Calculated properties

* HF-induced splitting of the Si–N bond in a water-solvated silicon nitride cluster (SiF3-NHSiH3), associative pathway, 2 additional explicit waters, etchant concentration 1 mol/L: PBE0-D3(BJ)/SMD//B3LYP-D4 (remark: this method missed its lab check; no saddle was found, so a constrained structure stands in for it) Gibbs energy of the fourth transition state relative to the separated reactants (Si-N breaks, 25 °C) 1.2 kJ/mol
* reaction Ru(acac)2(CO)2(g) → Ru(s) + 3 C2H4(g) + 6 CO(g) + H2(g), acac: acetylacetonate: ωB97M-V with measured sublimation enthalpies (remark: this method missed its lab check) reaction enthalpy at 298 K 5.99 eV
* bixbyite-structure Y2O3(111) fluorinated to 3.1 F per nm², ligand transfer F* + SiCl2(CH3)2 → Cl* + SiFCl(CH3)2, which hands Cl to a top Y atom (originally bonded to 3 O and 3 F), 1.94 nm² surface cell: HSE06-D3(BJ)//r²SCAN+rVV10 (remark: not checked against measurements; the reagent may bind far more strongly at the surface's O) adsorption energy before reaction (negative if bound) -0.96 eV
* BCl3 adsorbed on GaN(10-10), with one OH on each top Ga and one H on each top N, coverage 1.01 per nm², intact: rev-vdW-DF2//r²SCAN+rVV10 (remark: not checked against measurements; at best metastable, as a reacted form is lower in r2SCAN+rVV10; a bond of the surface opens) adsorption energy (negative if bound) -1.54 eV